Computed values

According to r2SCAN meta-GGA, a-Si0.75Al0.25O0.34N1.02 (remark: a learned potential made the glass) has a static dielectric constant of 8.39.
At the r2SCAN meta-GGA level, amorphous In88Si6Zn6 oxide (remark: a learned potential made the glass) shows a static dielectric constant of 15.8.
At the r2SCAN meta-GGA level, a-Ge27Sb10Te41Se22 (at.%) (remark: a learned potential made the glass) shows a static dielectric constant of 25.0.
At the r2SCAN meta-GGA level, a-H6N40Si54 (ρ = 2.490 g/cm³) (remark: a learned potential made the glass) shows a static dielectric constant of 10.9.
According to r2SCAN meta-GGA, a-Si0.63Ca0.37O0.68N0.63 (remark: a learned potential made the glass) has a static dielectric constant of 10.6.
At the r2SCAN meta-GGA level, a-La2O3–Nb2O5 (88 mol% La2O3, 12 mol% Nb2O5) (remark: a learned potential made the glass) shows a static dielectric constant of 26.7.
According to r2SCAN meta-GGA, amorphous Ge59Ba41 oxide (remark: a learned potential made the glass) has a static dielectric constant of 11.1.
According to r2SCAN meta-GGA, a-SiO2–MgO–ZrO2 (63 mol% SiO2, 22 mol% MgO, 15 mol% ZrO2) (remark: a learned potential made the glass) has a static dielectric constant of 6.45.